Calculated properties

Bi2Se3O10(100)/BiF3(101) by r2SCAN+rVV10 -> work of separation W_sep 0.60 J m-2, shortest nearest-neighbour distance across the interface 2.29 angstrom, interface dipole potential -0.01 eV
InGaSb2(100) [zincblende (110)]/LaYO3(001) by r2SCAN+rVV10 -> work of separation W_sep 1.29 J m-2, shortest nearest-neighbour distance across the interface 1.92 angstrom, interface dipole potential 1.62 eV
Cr(100)/Ba2NF(10-14) by r2SCAN+rVV10 (remark: this method failed a lab check: work of separation) -> work of separation W_sep 1.15 J m-2
TiB2(10-11)/Si3Ge(210) [diamond structure (310)] by r2SCAN+rVV10 (remark: this method failed a lab check: work of separation) -> work of separation W_sep 2.37 J m-2